compound & method & remark & result \\
\hline
a-SiN$_{0.149}$ (mass density 2.555 g cm⁻³) & r2SCAN+rVV10 & a learned potential made the glass & Young's modulus (Y) 131.096 GPa; average bond distance 2.230 Å; formation energy E$_f$ 0.048 eV atom⁻¹; hydrostatic stress (compression positive) 1.924 GPa \\
a-SiC$_{5.667}$ (mass density 2.015 g cm⁻³) & r2SCAN+rVV10 & a learned potential made the glass & Young's modulus (Y) 176.993 GPa; mean coordination number (MCN) 3.148; average bond distance 1.607 Å; formation energy E$_f$ 0.572 eV atom⁻¹; hydrostatic stress (compression positive) -4.449 GPa \\
a-BCN:H (35 at.% B, 28 at.% C, 27 at.% N and 10 at.% H, mass density 2.895 g cm⁻³) & r2SCAN+rVV10 & a learned potential made the glass & Young's modulus (Y) 446.958 GPa; mean coordination number (MCN) 3.675; average bond distance 1.540 Å; formation energy E$_f$ -0.211 eV atom⁻¹; hydrostatic stress (compression positive) 16.674 GPa \\
a-SiBOH (atomic ratio Si:B:O:H = 22:56:8:14, mass density 1.694 g cm⁻³) & r2SCAN+rVV10 & a learned potential made the glass & Young's modulus (Y) 78.931 GPa; mean coordination number (MCN) 4.789; average bond distance 1.882 Å; formation energy E$_f$ -0.087 eV atom⁻¹; hydrostatic stress (compression positive) -2.449 GPa \\